compound, symmetry, case, method, result
CsAuZnSe2, Cmme, strained +3.38% in shear between [001] and [100], DFT (r2SCAN), static relative permittivity 9.6
Ru5Ni, P-6m2, -, MACE-MPA-0 (machine-learned potential), elastic stiffness constant C44 143.7 GPa; Poisson's ratio (Voigt–Reuss–Hill average) 0.261; longitudinal wave velocity of the polycrystalline aggregate 6.793 km/s; transverse elastic wave velocity in the polycrystal 3.864 km/s; θ_D from the mean sound velocity 537.4 K